Crystal, System, Functional, Remark, Harmonic free energy of adsorption at 10 Pa and 200 °C [eV], Harmonic free energy of adsorption at 10 Pa and 300 °C [eV], Harmonic free energy of adsorption at 10 Pa and 400 °C [eV]
Ru(dmbd)(CO)3 adsorbed on Ru(10-11), "dmbd: 2,3-dimethylbutadiene", r2SCAN+rVV10//rev-vdW-DF2, "the same calculation in rev-vdW-DF2 missed its lab check on binding energies; some starts fell apart, so it may be short-lived", -3.66, -3.32, -2.99
CO on the (110) surface of molybdenum, -, r2SCAN+rVV10//rev-vdW-DF2, the same calculation in rev-vdW-DF2 missed its lab check on binding energies, -1.02, -0.79, -0.56